Relaxed structures from a DFT study of Mg on Al's site in Al8SbAs7 (F-43m)

They can include metastable forms and reference structures, such as a clean host or a free molecule. Learned potentials proposed many of the starting structures, and made any amorphous part.

A periodic cell (Al31As28MgSb4, charge -1), relaxed in r2SCAN:
64
Lattice="0 11.485 0 -11.485 0 0 0 0 11.485" pbc="T T T"
As -2.872 2.868 -0.001
Sb -5.732 5.754 0.002
As -8.618 8.613 -0.001
Al -4.316 1.428 1.428
Al -10.059 7.17 1.428
Al -7.245 4.243 1.457
Al -1.452 4.318 1.45
Al -4.242 7.244 1.493
Al -7.168 10.033 1.45
Al -1.482 10.005 1.457
Mg -9.94 1.546 1.558
As -2.866 0.003 2.862
As -5.757 2.862 2.862
As -0.091 2.928 2.923
As -8.624 5.731 2.863
As -2.89 5.748 2.873
As -11.483 8.62 2.862
As -5.738 8.595 2.873
As -8.558 11.395 2.922
Al -1.494 7.24 4.238
Al -4.247 9.992 4.238
Al -7.235 1.453 4.25
Al -1.45 1.452 4.315
Al -10.032 4.251 4.25
Al -4.327 4.3 4.301
Al -7.185 7.16 4.302
Al -10.034 10.037 4.315
As -8.625 2.861 5.727
As -2.892 2.874 5.745
As -5.749 5.737 5.738
As -8.614 8.594 5.745
As -2.873 8.613 5.742
As -0.002 11.483 5.728
Sb -5.72 -0.001 5.762
Sb -0.002 5.766 5.761
Al -10.059 1.426 7.172
Al -4.241 1.501 7.25
Al -1.499 4.243 7.234
Al -7.187 4.298 7.161
Al -9.985 7.245 7.25
Al -4.315 7.172 7.171
Al -7.244 9.987 7.233
Al -1.431 10.055 7.168
As -8.618 -0.001 8.613
As -5.747 2.872 8.599
As -0.001 2.868 8.612
As -8.615 5.739 8.598
As -2.876 5.745 8.612
As -5.743 8.61 8.612
As -0.01 8.611 8.608
As -2.875 11.476 8.607
Al -7.174 1.446 10.041
Al -1.489 1.467 9.996
Al -4.255 4.241 9.989
Al -10.04 4.312 10.041
Al -7.245 7.23 9.989
Al -10.019 9.996 9.997
Al -1.436 7.172 10.054
Al -4.316 10.051 10.053
As -8.567 2.918 11.397
Sb -11.475 0.011 11.484
As -0.007 5.734 11.481
As -2.876 8.612 11.476
As -5.753 11.479 11.482

A periodic cell (Al31As28MgSb4, atomic moments summing to 0.5 μB), relaxed in r2SCAN:
64
Lattice="0 11.485 0 -11.485 0 0 0 0 11.485" pbc="T T T"
As -2.885 2.882 0.009
Sb -5.732 5.755 -0.001
As -8.603 8.6 0.009
Al -4.32 1.424 1.428
Al -7.248 4.238 1.449
Al -1.463 4.337 1.448
Al -10.063 7.166 1.427
Al -7.149 10.023 1.448
Al -4.241 7.245 1.497
Al -1.503 9.983 1.505
Mg -9.922 1.564 1.564
As -2.878 0.006 2.872
As -5.757 2.864 2.854
As -0.119 2.913 2.912
As -8.622 5.729 2.854
As -2.895 5.752 2.881
As -11.48 8.609 2.872
As -5.734 8.591 2.881
As -8.573 11.368 2.912
Al -7.245 1.472 4.234
Al -10.014 4.241 4.233
Al -1.504 7.247 4.247
Al -4.24 9.983 4.248
Al -1.46 1.439 4.328
Al -4.332 4.303 4.301
Al -7.183 7.154 4.301
Al -10.047 10.026 4.328
As -8.629 2.858 5.724
As -2.894 2.876 5.742
As -5.75 5.736 5.739
Sb -0.004 5.756 5.748
As -8.61 8.591 5.742
Sb -5.73 11.483 5.749
As -0.003 11.483 5.732
As -2.87 8.617 5.76
Al -10.061 1.425 7.168
Al -1.506 4.248 7.233
Al -7.186 4.3 7.158
Al -4.317 7.17 7.173
Al -7.239 9.981 7.233
Al -1.424 10.062 7.176
Al -4.239 1.514 7.251
Al -9.973 7.247 7.25
As -8.604 0.008 8.6
As -11.478 2.882 8.6
As -5.748 2.874 8.595
As -8.612 5.738 8.595
As -2.873 5.752 8.613
As -5.734 8.614 8.613
As -0.009 8.617 8.621
As -2.869 11.477 8.621
Al -7.165 1.445 10.036
Al -1.494 1.534 9.993
Al -10.041 4.321 10.036
Al -4.255 4.25 9.982
Al -7.236 7.23 9.982
Al -9.952 9.991 9.994
Al -1.432 7.169 10.062
Al -4.318 10.054 10.062
As -8.577 2.909 11.382
Sb -0.038 11.447 11.448
As -0.005 5.732 11.482
As -2.873 8.613 11.475
As -5.754 11.481 11.483

A periodic cell (Al31As28MgSb4, charge -1), relaxed in r2SCAN:
64
Lattice="0 11.485 0 -11.485 0 0 0 0 11.485" pbc="T T T"
As -5.743 0.017 0.009
As -2.866 2.857 0.017
As -11.468 5.741 0.009
As -8.626 8.618 0.018
Al -4.307 1.431 1.43
Al -1.433 4.314 1.432
Al -10.053 7.176 1.429
Al -7.17 10.052 1.432
Al -9.987 1.497 1.487
Al -7.228 4.256 1.483
Al -4.246 7.239 1.488
Al -1.499 9.984 1.491
As -2.867 0.02 2.856
As -5.736 2.86 2.851
As -0.003 2.872 2.868
As -8.623 5.748 2.851
As -2.87 5.74 2.872
As -11.464 8.615 2.857
As -5.744 8.616 2.873
As -8.613 11.481 2.868
Al -7.234 1.494 4.245
Al -9.989 4.252 4.245
Al -1.489 7.265 4.237
Al -4.218 9.997 4.237
Al -1.434 1.435 4.311
Al -4.337 4.305 4.298
Al -7.179 7.148 4.298
Al -10.05 10.05 4.312
As -11.473 0.012 5.737
As -8.625 2.859 5.742
As -2.868 2.883 5.732
As -5.79 5.694 5.68
Sb -0.009 5.742 5.737
As -8.601 8.616 5.733
As -2.819 8.665 5.694
Sb -5.742 11.475 5.738
Al -7.175 4.309 7.137
Al -1.427 10.057 7.143
Al -10.053 1.431 7.168
Al -4.246 1.497 7.23
Al -9.988 7.239 7.229
Mg -4.312 7.17 7.175
Al -1.481 4.236 7.263
Al -7.247 10.002 7.264
As -8.624 0.028 8.613
As -11.457 2.859 8.614
As -5.74 2.886 8.604
As -8.599 5.744 8.604
As -0.008 8.614 8.607
As -2.871 11.474 8.607
As -2.811 5.699 8.658
As -5.784 8.672 8.659
Al -7.164 1.443 10.044
Al -1.497 1.493 9.982
Al -4.211 4.241 9.991
Al -10.042 4.32 10.044
Al -7.243 7.272 9.991
Al -9.988 9.987 9.981
Al -1.421 7.146 10.056
Al -4.339 10.062 10.056
As -8.607 2.877 11.472
Sb -5.736 5.748 11.461
As -2.869 8.614 11.464
Sb 0 11.481 11.479

A periodic cell (Al63As56MgSb8, atomic moments summing to 0.5 μB), relaxed in r2SCAN:
128
Lattice="-11.485 0 11.485 0 11.485 11.485 -11.485 11.485 0" pbc="T T T"
As -2.88 2.883 0.007
As -8.595 8.605 0.013
As -2.883 0.012 2.889
As -5.735 2.875 2.874
As -0.114 2.912 2.91
As -8.609 5.749 2.873
As -2.887 5.757 2.876
As -11.471 8.604 2.886
As -5.729 8.603 2.88
As -8.568 11.386 2.915
Al -4.31 4.319 4.317
Al -7.168 7.177 4.316
Al -10.03 10.042 4.328
Al -12.94 12.937 4.339
Sb -5.74 0.001 5.742
As -8.609 2.875 5.749
Sb -11.482 5.745 5.743
As -5.735 5.751 5.748
As -11.489 11.482 5.737
As -8.623 14.343 5.728
As -2.886 2.881 5.76
Sb 0 5.755 5.753
As -8.606 8.603 5.753
Al -7.167 4.319 7.173
Al -9.989 7.245 7.236
Al -4.304 7.184 7.178
Al -7.234 9.995 7.238
Al -12.915 10.054 7.169
Al -10.059 12.914 7.165
Al -15.728 12.979 7.239
Al -12.978 15.738 7.244
As -8.594 0.012 8.601
As -11.478 2.882 8.604
As -5.723 2.881 8.595
As -14.359 5.748 8.609
As -8.609 5.757 8.594
As -2.863 5.76 8.62
As -11.494 8.612 8.612
As -5.731 8.619 8.619
As -14.357 11.474 8.612
As -8.617 11.492 8.612
As -11.479 14.354 8.613
As -5.752 14.358 8.61
As -8.609 17.215 8.611
Al -10.042 4.337 10.027
Al -7.241 7.245 9.988
Al -9.993 9.99 9.985
Al -18.626 12.935 10.027
Al -7.176 12.918 10.05
Al -12.98 12.977 9.986
Al -15.72 15.735 9.988
Al -12.917 7.173 10.053
Al -15.798 10.054 10.054
Al -4.309 10.065 10.054
Al -10.053 15.794 10.051
Al -12.904 18.664 10.06
As -8.571 2.913 11.366
Sb -0.049 11.448 11.432
Sb -17.221 5.746 11.487
As -11.489 5.739 11.481
Sb -5.729 5.755 11.476
As -14.356 8.613 11.477
As -8.618 8.616 11.49
As -2.858 8.629 11.484
As -17.23 11.481 11.481
Sb -11.482 11.486 11.482
As -5.743 11.488 11.484
As -14.352 14.353 11.489
As -8.611 14.358 11.48
As -11.481 17.225 11.485
Al -12.94 4.335 12.929
Al -10.059 7.169 12.909
Al -18.638 10.041 12.94
Al -7.176 10.056 12.913
Al -15.8 12.913 12.909
Al -4.312 12.921 12.916
Al -12.914 15.794 12.914
Al -10.05 18.659 12.917
Al -15.731 7.245 12.983
Al -12.979 9.992 12.974
Al -9.989 12.981 12.978
Al -18.73 15.72 12.953
Al -7.233 15.737 12.979
Al -15.724 18.729 12.993
Al -12.975 21.483 13.031
Mg -21.401 13.043 13.052
As -8.627 5.726 14.342
As -17.238 14.342 14.346
As -11.477 8.617 14.351
As -5.756 8.609 14.354
As -14.353 11.492 14.351
As -8.612 11.481 14.356
As -11.487 14.357 14.356
As -14.357 17.214 14.356
Al -12.977 7.243 15.729
Al -15.727 9.996 15.733
Al -18.726 12.937 15.726
Al -7.234 12.983 15.733
Al -21.502 15.72 15.722
Al -9.987 15.736 15.734
Al -12.982 18.716 15.734
Al -15.742 21.47 15.735
Al -10.054 10.056 15.793
Al -12.916 12.918 15.793
Al -15.809 15.785 15.785
Al -18.669 18.642 15.784
As -14.348 8.619 17.236
As -8.613 8.609 17.212
Sb -17.21 11.486 17.242
As -11.482 11.488 17.228
As -14.358 14.357 17.216
As -17.234 17.219 17.219
As -14.36 20.094 17.23
Al -18.667 15.785 18.643
Al -12.912 10.063 18.66
Al -10.051 12.921 18.657
Al -15.728 12.986 18.725
Al -12.984 15.737 18.713
Al -21.458 18.729 18.73
Al -15.801 18.654 18.651
Al -18.716 21.469 18.712
As -11.481 8.629 20.109
As -14.353 11.485 20.099
As -17.221 20.095 20.093
Al -12.988 13.01 21.466
Al -15.739 15.737 21.469
Al -18.716 18.716 21.471
Al -21.422 21.482 21.479

A periodic cell (Al63As56MgSb8, charge -1), relaxed in r2SCAN:
128
Lattice="-11.485 0 11.485 0 11.485 11.485 -11.485 11.485 0" pbc="T T T"
As -2.865 2.87 0.004
As -8.612 8.616 0.002
As -5.736 2.869 2.87
As -0.086 2.922 2.925
As -8.615 5.748 2.869
As -2.886 5.75 2.873
As -11.482 8.617 2.871
As -5.735 8.6 2.872
As -8.563 11.399 2.922
As -14.351 11.487 2.871
Al -4.311 4.314 4.314
Al -7.173 7.176 4.313
Al -10.03 10.044 4.314
Al -12.928 12.942 4.316
As -8.615 2.869 5.749
Sb -11.488 5.743 5.744
As -5.742 5.744 5.743
As -8.614 8.6 5.75
Sb -17.225 11.481 5.743
As -11.488 11.482 5.732
As -8.621 14.349 5.729
As -2.885 2.872 5.752
As -2.87 8.615 5.75
Sb -5.727 11.487 5.759
Sb -11.482 17.244 5.762
Al -7.172 4.314 7.175
Al -9.987 7.238 7.237
Al -4.31 7.176 7.176
Al -7.235 9.989 7.234
Al -12.913 10.056 7.166
Al -10.056 12.914 7.16
Al -15.732 12.982 7.239
Al -12.982 15.736 7.236
As -11.48 2.87 8.62
As -5.734 2.872 8.6
As -8.613 5.75 8.6
As -2.869 5.749 8.617
As -11.495 8.61 8.611
As -5.736 8.616 8.616
As -0.002 8.613 8.614
As -20.098 11.487 8.618
As -14.358 11.474 8.611
As -8.617 11.489 8.611
As -2.87 11.482 8.615
As -11.48 14.352 8.611
As -5.748 14.357 8.609
As -8.611 17.219 8.609
Al -10.028 4.315 10.043
Al -7.235 7.234 9.989
Al -9.992 9.987 9.987
Al -18.654 12.941 10.042
Al -7.173 12.915 10.049
Al -12.983 12.978 9.987
Al -15.735 15.736 9.989
Al -10.055 15.797 10.049
Al -12.913 7.166 10.057
Al -15.803 10.056 10.056
Al -4.305 10.055 10.053
Al -12.915 18.666 10.054
As -8.561 2.921 11.4
Sb -17.224 5.742 11.481
As -11.487 5.73 11.484
As -14.359 8.609 11.476
As -8.617 8.61 11.49
As -2.871 8.613 11.482
Sb -22.963 11.486 11.49
As -17.238 11.482 11.482
Sb -11.487 11.482 11.483
As -5.743 11.485 11.486
As -14.359 14.352 11.49
As -8.614 14.355 11.479
Sb -17.21 17.244 11.488
As -11.484 17.226 11.486
Al -12.927 4.316 12.942
Al -10.056 7.161 12.914
Al -18.655 10.043 12.94
Al -7.173 10.05 12.914
Al -15.809 12.914 12.914
Al -4.3 12.917 12.916
Al -18.723 15.732 12.939
Al -12.92 15.797 12.915
Al -10.054 18.671 12.915
Al -15.733 7.238 12.984
Al -12.983 9.987 12.979
Mg -21.425 13.033 13.032
Al -9.992 12.978 12.978
Al -7.234 15.736 12.979
Al -15.725 18.73 12.977
Al -12.965 21.489 12.953
As -8.621 5.727 14.35
As -17.241 14.349 14.35
As -11.481 8.61 14.354
As -5.749 8.609 14.358
As -14.359 11.488 14.353
As -8.614 11.478 14.357
As -11.491 14.355 14.356
As -14.36 17.219 14.358
Al -12.982 7.235 15.737
Al -15.736 9.989 15.736
Al -18.724 12.939 15.731
Al -7.235 12.98 15.735
Al -21.516 15.732 15.733
Al -9.99 15.735 15.735
Al -12.976 18.723 15.725
Al -15.731 21.479 15.725
Al -10.056 10.05 15.797
Al -12.92 12.915 15.797
Al -15.808 15.785 15.785
Al -18.67 18.647 15.784
As -8.611 8.608 17.22
As -11.484 11.484 17.228
As -14.36 14.357 17.221
As -17.232 17.222 17.222
As -14.358 20.095 17.229
Al -18.669 15.785 18.646
Al -12.917 10.055 18.666
Al -10.054 12.916 18.669
Al -15.725 12.975 18.73
Al -12.975 15.725 18.724
Al -21.478 18.731 18.73
Al -15.798 18.655 18.654
Al -18.728 21.478 18.723
As -14.358 17.228 20.096
As -17.224 20.095 20.095
Al -12.963 12.952 21.491
Al -15.729 15.725 21.478
Al -18.727 18.723 21.477
Al -21.5 21.489 21.489

A periodic cell (Al31As28MgSb4, charge -1), relaxed in HSE06:
64
Lattice="0 11.485 0 -11.485 0 0 0 0 11.485" pbc="T T T"
As -2.875 2.87 0
Sb -5.729 5.757 0.001
As -8.617 8.611 0
Al -4.318 1.426 1.426
Al -1.45 4.315 1.45
Al -10.06 7.169 1.426
Al -7.171 10.036 1.45
Al -7.241 4.245 1.46
Al -4.242 7.245 1.495
Al -1.486 10.001 1.466
Mg -9.947 1.539 1.552
As -2.871 0.006 2.866
As -5.75 2.863 2.864
As -0.089 2.93 2.925
As -8.623 5.735 2.863
As -2.888 5.746 2.871
As -11.482 8.615 2.865
As -5.74 8.598 2.872
As -8.556 11.396 2.925
Al -7.236 1.458 4.249
Al -1.497 7.238 4.241
Al -4.247 9.99 4.241
Al -1.447 1.452 4.313
Al -10.028 4.249 4.25
Al -4.324 4.302 4.303
Al -7.185 7.162 4.303
Al -10.035 10.039 4.313
As -8.622 2.863 5.733
As -2.89 2.871 5.743
As -5.751 5.736 5.738
As -8.615 8.597 5.743
As -2.873 8.613 5.746
As -0.003 11.483 5.73
Sb -0.002 5.762 5.757
Sb -5.725 11.484 5.756
Al -10.06 1.427 7.171
Al -4.243 1.496 7.246
Al -1.501 4.245 7.233
Al -7.186 4.3 7.166
Al -9.989 7.244 7.246
Al -4.317 7.169 7.169
Al -7.241 9.986 7.233
Al -1.431 10.055 7.17
As -8.616 0 8.608
As -5.744 2.869 8.599
As -0.002 2.87 8.608
As -8.617 5.742 8.6
As -2.876 5.748 8.612
As -5.737 8.61 8.612
As -0.009 8.612 8.609
As -2.874 11.476 8.609
Al -7.178 1.448 10.042
Al -1.49 1.471 9.997
Al -4.255 4.243 9.988
Al -10.039 4.309 10.041
Al -7.243 7.232 9.989
Al -10.014 9.996 9.996
Al -1.433 7.171 10.054
Al -4.314 10.053 10.054
As -8.565 2.923 11.401
As -0.006 5.732 11.479
As -2.875 8.61 11.474
As -5.754 11.48 11.479
Sb -0.002 11.483 11.473

A periodic cell (Al31As28MgSb4, net moment 1 μB), relaxed in HSE06:
64
Lattice="0 11.485 0 -11.485 0 0 0 0 11.485" pbc="T T T"
As -2.889 2.888 0.013
As -0.007 5.736 0
Sb -5.734 5.752 0.002
As -8.598 8.598 0.013
As -5.751 11.48 0
Al -4.326 1.426 1.43
Al -7.247 4.239 1.447
Al -10.06 7.161 1.429
Al -1.463 4.337 1.451
Al -4.25 7.237 1.498
Al -7.15 10.023 1.451
Al -1.514 9.973 1.53
Mg -9.927 1.56 1.555
As -2.885 0.009 2.879
As -5.761 2.864 2.858
As -0.119 2.906 2.908
As -8.622 5.726 2.858
As -2.896 5.752 2.883
As -11.478 8.602 2.879
As -5.735 8.591 2.883
As -8.581 11.367 2.908
Al -7.247 1.463 4.235
Al -10.023 4.239 4.235
Al -1.463 1.442 4.332
Al -4.333 4.302 4.305
Al -7.184 7.153 4.305
Al -1.503 7.237 4.256
Al -10.045 10.023 4.332
Al -4.25 9.983 4.256
As -8.627 2.859 5.724
As -2.895 2.877 5.748
As -5.747 5.739 5.74
As -8.609 8.591 5.748
As -0.004 11.483 5.732
Sb -0.004 5.753 5.751
As -2.869 8.618 5.76
Sb -5.734 11.482 5.751
Al -10.061 1.425 7.163
Al -4.246 1.506 7.248
Al -7.184 4.302 7.155
Al -1.504 4.253 7.232
Al -9.98 7.241 7.248
Al -4.314 7.172 7.175
Al -7.234 9.982 7.232
Al -1.424 10.063 7.177
As -8.6 0.015 8.599
As -11.472 2.887 8.599
As -5.743 2.88 8.595
As -8.607 5.744 8.595
As -2.872 5.754 8.614
As -5.733 8.614 8.614
As -0.006 8.623 8.627
As -2.864 11.48 8.627
Al -7.157 1.448 10.036
Al -1.498 1.554 9.991
Al -10.039 4.33 10.035
Al -4.259 4.257 9.986
Al -7.229 7.227 9.986
Al -9.933 9.988 9.991
Al -1.433 7.171 10.064
Al -4.315 10.054 10.064
As -8.578 2.908 11.377
Sb -0.074 11.412 11.421
As -2.874 8.612 11.482

A periodic cell (Al31As28MgSb4, charge -1), relaxed in DD-RSH-CAM:
64
Lattice="0 11.485 0 -11.485 0 0 0 0 11.485" pbc="T T T"
As -2.875 2.869 0
Sb -5.73 5.756 0.002
As -8.617 8.611 0
Al -4.318 1.426 1.426
Al -1.45 4.315 1.449
Al -10.06 7.169 1.426
Al -7.171 10.036 1.449
Al -7.241 4.244 1.461
Al -4.242 7.245 1.495
Al -1.486 10.002 1.465
Mg -9.945 1.54 1.554
As -2.871 0.006 2.865
As -5.75 2.863 2.864
As -0.089 2.929 2.924
As -8.623 5.734 2.863
As -2.888 5.746 2.87
As -11.482 8.615 2.864
As -5.741 8.598 2.872
As -8.557 11.396 2.924
Al -7.237 1.458 4.249
Al -1.497 7.238 4.241
Al -4.248 9.99 4.241
Al -1.447 1.451 4.313
Al -10.028 4.249 4.25
Al -4.324 4.302 4.303
Al -7.185 7.162 4.303
Al -10.036 10.039 4.313
As -8.622 2.863 5.733
As -2.89 2.871 5.743
As -5.751 5.736 5.738
As -8.615 8.597 5.743
As -2.873 8.613 5.746
As -0.003 11.483 5.73
Sb -5.725 0 5.756
Sb -0.001 5.761 5.757
Al -10.06 1.427 7.171
Al -4.242 1.497 7.247
Al -1.501 4.245 7.232
Al -7.186 4.3 7.166
Al -9.989 7.244 7.247
Al -4.317 7.169 7.169
Al -7.241 9.986 7.233
Al -1.431 10.055 7.17
As -8.616 0 8.608
As -5.745 2.869 8.6
As -0.003 2.87 8.608
As -8.617 5.741 8.6
As -2.876 5.748 8.612
As -5.737 8.61 8.611
As -0.009 8.612 8.609
As -2.874 11.477 8.609
Al -7.178 1.447 10.042
Al -1.49 1.471 9.997
Al -4.255 4.243 9.988
Al -10.04 4.308 10.041
Al -7.243 7.231 9.989
Al -10.015 9.997 9.997
Al -1.433 7.171 10.054
Al -4.314 10.052 10.054
As -8.566 2.921 11.401
Sb -11.483 0.002 11.476
As -0.006 5.732 11.479
As -2.875 8.611 11.474
As -5.754 11.48 11.479

A periodic cell (Al31As28MgSb4, net moment 1 μB), relaxed in DD-RSH-CAM:
64
Lattice="0 11.485 0 -11.485 0 0 0 0 11.485" pbc="T T T"
As -2.889 2.888 0.013
As -0.006 5.736 0
Sb -5.734 5.752 0.001
As -8.599 8.598 0.013
As -5.751 11.48 0
Al -4.325 1.426 1.429
Al -7.248 4.238 1.448
Al -10.061 7.161 1.429
Al -1.464 4.337 1.451
Al -4.249 7.237 1.499
Al -7.15 10.023 1.45
Al -1.512 9.974 1.529
Mg -9.927 1.56 1.556
As -2.884 0.009 2.879
As -5.761 2.865 2.857
As -0.12 2.906 2.908
As -8.622 5.726 2.858
As -2.896 5.751 2.883
As -11.478 8.602 2.879
As -5.735 8.591 2.883
As -8.581 11.367 2.907
Al -7.248 1.465 4.234
Al -10.022 4.239 4.234
Al -1.464 1.441 4.332
Al -4.334 4.302 4.305
Al -7.184 7.153 4.305
Al -1.504 7.238 4.255
Al -10.045 10.023 4.332
Al -4.249 9.983 4.255
As -8.627 2.859 5.724
As -2.896 2.877 5.747
As -5.747 5.739 5.74
As -8.609 8.591 5.747
As -0.004 11.483 5.732
Sb -0.004 5.753 5.751
As -2.869 8.618 5.761
Sb -5.734 11.482 5.75
Al -10.062 1.425 7.163
Al -4.245 1.507 7.249
Al -7.184 4.302 7.155
Al -1.505 4.252 7.233
Al -9.979 7.242 7.249
Al -4.314 7.172 7.175
Al -7.234 9.982 7.233
Al -1.424 10.063 7.178
As -8.6 0.015 8.599
As -11.472 2.887 8.599
As -5.744 2.879 8.595
As -8.607 5.743 8.595
As -2.872 5.754 8.614
As -5.732 8.614 8.614
As -0.007 8.622 8.627
As -2.864 11.48 8.627
Al -7.158 1.447 10.036
Al -1.498 1.553 9.991
Al -10.04 4.329 10.036
Al -4.259 4.257 9.986
Al -7.229 7.227 9.986
Al -9.934 9.989 9.991
Al -1.433 7.171 10.064
Al -4.315 10.054 10.064
As -8.58 2.907 11.378
Sb -0.07 11.417 11.425
As -2.874 8.613 11.482
